DFT results

crystal & case & theory & remark & Al–S separation averaged over 4 neighbours of the defect's aluminum atom (64-site supercell, single-k-point sampling) [Å] \\
\hline
cubic zinc sulfide & Al$_{Zn}$–V$_{Zn}$ complex, charge -1, Cs symmetry & HSE06 at r2SCAN's lattice & the defect has a further local mode, which wasn't calculated & 2.267 \\